RuOF3 in No. 136 by r2SCAN+rVV10 => volume 12.3 Å³/atom
Tm5Al2Si in Fmmm by r²SCAN => density 8.03 g/cm³, energy above competing phases 41 meV/atom, states at Fermi level 0.56 per eV per atom
β-FeBiO3 by HSE => net moment 0.00 μB/atom; vs expt.: FeBiO3 (perovskite): saturation moment per atom 0.01 μB (in a saturating field, 5 K, weak ferromagnetism of canted antiferromagnet, epitaxial film, SQUID magnetometry)
α-quartz BeF2 in No. 152 by HSE => energy of formation -3.42 eV/atom; vs expt.: formation enthalpy -1026.8 kJ/mol (quartz type, 298 K)
Rb3ZnH5 in I4/mcm by r²SCAN => Bader charge of H -0.60 e
LiMg3P3O11 in No. 62 by r²SCAN => energy of formation -2.77 eV/atom
MoWCaO7 in No. 28 by r²SCAN => shear modulus 29 GPa, Young's modulus 73 GPa
MnNaCs2Br6 in No. 12 by r2SCAN+U (remark: the magnetic order is undecided) => largest atomic moment 4.07 μB, magnetisation 0.14 T, lead of parallel spins over the best other order 0.0 meV per magnetic atom